Computed values

Within PET-OMAD-S (machine-learned potential), Ag_Pt^× in Ag1 Cu3 Pt1 [R3m] (35-atom cell, from the pure elements) is found to have a formation energy E_f of 0.61 eV. Within DFT (PBE), Vac_Hg^× (site 2 of 2) in Cd1 Hg1 S3 Zn1 [P3m1] (36-atom cell) (remark: doubtful: the moment doesn't fit the electron count, so bands are partly filled on this k-mesh) is found to have a calculated maximum gap around the Fermi energy of 0.508 eV and a calculated occupied-unoccupied gap of 0.000 eV. Within PET-OMat-S (machine-learned potential), Al3 As4 B2 Ga1 P2 [Cm] is found to have a ΔH_f of -0.21 eV atom⁻¹. A neutral Al-on-Sc antisite in ScAlN2 [R-3m] (28-atom cell) was studied in hybrid DFT (HSE06), where its calculated maximum gap around the Fermi energy equals 2.282 eV and its calculated occupied-unoccupied gap equals 2.282 eV. A two-dimensional structure of Bi1 Sb3 Se2 Te4 [Pm] (2 layers) was studied in PBE+D3 (remark: doubtful), where its electron affinity equals 4.14 eV. Al1 Ti1 (100) [P4/nmm] (7.0 Å film) was studied in DFT (r2SCAN), where its γ_surf equals 1.81 J/m2. Within DFT (PBE), a two-dimensional structure of Bi4 S3 Te3 is found to have an ionization energy of 5.54 eV. Te1 Zn1 (10-10) [P6_3mc] (7.4 Å film) was studied in DFT-LDA, where its ionization energy equals 5.41 eV. In experiments on Te1 Zn1 (F-43m), the ionisation energy is 5.79 eV.